First-principles data

r2SCAN+rVV10 run on alpha-cristobalite SiO2 (101) surface carrying 4.9 × 10¹⁴ single silanols/cm², band of the O-H stretch of weakly hydrogen-bonded OH bonded to Si (the higher in wavenumber of 2 such; one mode per cell) at the reacting site before the step O-HfCl3* + NH3 → O-HfCl2(NH2)* + HCl (earlier: HfCl4 binds at O-H and loses Cl as HCl), 1.6 nm² cell (remark: not checked against measurements) finished: infrared intensity (per cell, field normal to the surface) = 2.7 km/mol
HSE06 ΔSCF on r2SCAN+rVV10 geometries run on pristine surface of amorphous InGaZnO4, N atom (in C2H8NSi; bonded to 2 C and Si, and to Zn of the surface) of reacted SiH3(NMe2) (split into C2H8NSi (on O and Zn) and H (on Ga)), coverage 0.86 per nm² (remark: its lab check passed, but had no case like this; one small patch, and a learned potential made the glass; other products may be lower) finished: core-level N 1s binding energy (from the vacuum level of the adsorbate-free surface, calibrated to one measured line) = 405.62 eV